Computed values

compound	space group	theory	Δa/a<sub>0</sub> in percent at a ΔV/V<sub>0</sub> of 1%	relative change in cell parameter c (%) for a relative volume change of 1%
RuCa<sub>4</sub>O<sub>6</sub>	No. 167	r²SCAN	0.39	0.22